{"compound": "Mg3CuAl3Si2", "space_group": "P-62m", "method": "r2SCAN meta-GGA", "400–700 nm absorption cross section per volume of a sphere in water in the small-particle limit [μm²/μm³]": 8.0, "700–1350 nm absorption cross section per volume of a sphere in water in the small-particle limit [μm²/μm³]": 2.3}